Compound  Functional  Ru-O bond length in the first product (bond formed by the reaction) [angstrom]  Ru–O Mayer bond order in the first product (new bond)  Hirshfeld charge q(Ru) in the first product [e]  Newly formed H–C bond distance in product 2 [angstrom]  BO_Mayer(H–C) of the new bond in product 2
gas-phase protolysis Ru(C2H5)Cp(CO)2 + CH3CH2OH → Ru(CH3CH2O)Cp(CO)2 + C2H6  ωB97X-D3(BJ)  2.01  0.76  0.39  1.10  0.98